formula & case & functional & remark & phonon frequency (below which 50% of the heat is carried) [THz] & phonon mean free path (below which 50% of the heat is carried) [nm] \\
\hline
zinc-blende GeSi & H at an interstitial site ($\mathrm{H_{i}}$), ordered model, charge -1, no free-carrier scattering, 1e20 defects/cm³, 300 K, relaxation-time approximation & PBEsol (partly with r2SCAN force constants) + T-matrix and Boltzmann transport & the same calculation in r2SCAN missed its lab check on dopants that give free carriers; from a small supercell, whose images affect the defect strongly; the real, disordered material conducts heat much less well & 1.6 & 880 \\